Simulation summary

disodium trisilicate (Na2Si3O7) (#113), point defect Na(i) / r2SCAN / interstitial sodium binding energy -1.61 eV / intercalation voltage for one added Na atom -1.61 V / relaxation volume of one Na interstitial 22.8 Å3 / net spin moment change of the simulation cell after inserting one sodium atom 0.00 μB
disodium disilicate (Na2Si2O5) (#14), point defect Na(i) / r2SCAN / interstitial sodium binding energy -1.70 eV / relaxation volume of one Na interstitial 27.2 Å3 / intercalation voltage for one added Na atom -1.70 V / net spin moment change of the simulation cell after inserting one sodium atom 0.00 μB / onset potential for sodium insertion -1.70 V